[hybrid DFT (HSE06)] FeCs2BrF6 (No. 139): calculated bandgap energy = 3.18 eV
[DFT (LDA)] Ga2Au2LaMg2 (No. 166), in the Mg2HfAu2Ga2 lattice: calculated bandgap energy = 0.00 eV
[SOGGA11] Co2Fe7 (No. 164): calculated bandgap energy = 0.00 eV
[hybrid DFT (HSE06)] Cd3Hg2Se5 (Imm2): calculated bandgap energy = 0.77 eV
[GW (G0W0 from r²SCAN)] hexagonal GaInO3 (No. 194), +1.12% shear, axes [11-20] and [0001]: calculated bandgap energy = 3.35 eV; vs measured: unstrained GaInO3 (β-Ga2O3 type, C2/m): band gap 3.3 eV (approximate)
[r²SCAN+rVV10] TiMnAgS4 (No. 74), (001) in-plane biaxial strain of +3%: calculated bandgap energy = 0.00 eV
[hybrid DFT (HSE06)] CuN3 (I41/amd), at 4 GPa: calculated bandgap energy = 1.90 eV; vs measured: CuN3 (I41/a) at ambient pressure: band gap 4.17 eV
[DFT-PBEsol] Ti2In2O7 (No. 12), (001) in-plane biaxial strain of -2%: calculated bandgap energy = 3.18 eV